* Ir3Pt (space group P4/mmm, No. 123), nickel-for-platinum substitution (Ni_Pt), 1 of 8 replaced: optB88-vdW (remark: doubtful: it includes the strain energy of another functional's geometry) substitution energy -0.04 eV
* GeSiC (space group I41md), (110) surface, 4.7 Å film: HSE06 calculated band gap 1.11 eV
* AgAu2GaSc4 (space group R-3m, No. 166), (11-20)-oriented surface, thickness t = 11.9 Å: HSE06 (remark: doubtful: it includes the strain energy of another functional's geometry) specific surface energy 1.22 J/m²
* AlIn3Sb4 (space group P-1, No. 2), neutral hydrogen interstitial defect (H_i), 32-atom supercell: PBEsol electronic density of states near the Fermi level (within about 0.4 eV) 0.520 states/eV per atom
* GeMn2SiY, film, in (100) orientation,, thickness ≈ 8 Å, Re substituted for the outermost Mn: LDA vacuum work function 4.64 eV
* LuPo2Tl (space group R-3m, No. 166), (11-20)-oriented surface, thickness t = 13.2 Å: r²SCAN specific surface energy 0.43 J/m²
* CsLaPbF6 (space group P3), neutral F vacancy (4-fold site), 27-atom cell: HSEsol calculated largest energy gap near the Fermi level 3.950 eV, calculated energy gap between occupied and unoccupied states 1.310 eV, total magnetic moment per cell 1 μ_B, highest spin moment of any atom 0.114 μ_B
* platinum disulfide, 2D sheet: HSE12 conduction band minimum below the vacuum level 4.16 eV
* AsGa3PSb (space group Cmc21, No. 36): SevenNet-0 (machine-learned potential) min. optical phonon freq. at Γ (imag. as negative) 41.63 cm^-1
* Ga2La5 (space group C2/c, No. 15), (001)-oriented surface, thickness t = 8.7 Å: PBEsol (remark: doubtful: the cells may differ in a second way, such as a distortion that only some of them made, so their differences needn't come from the stated change) avg. NN distance rNN 3.024 Å, vertical distance between the film's topmost and bottommost nuclei 7.061 Å
* Cu4Ni5 (space group I4/mmm, No. 139): MACE-MPA-0 (machine-learned potential) heat of formation 0.03 eV atom⁻¹
* Hf3TaMn4 (space group P4/mmm): PBEsol mean atomic volume 14.8 Å3/atom